First-principles data

monoclinic Hg₃Zn₃Se₂S₂Te₂ in Cm by r²SCANh => volume 26.6 Å³/atom
hexagonal Zr₄SbC₂As in P6̄m2 by PBEsol => lowest optical phonon at the zone centre (negative if imaginary) 85.38 cm⁻¹, resistivity from phonons at 300 K (in the basal plane) 35.41 μΩ cm, resistivity from phonons at 300 K (along c) 104.5 μΩ cm, electron-phonon coupling constant λ 0.644, electrons' mean free path at 300 K 3.709 nm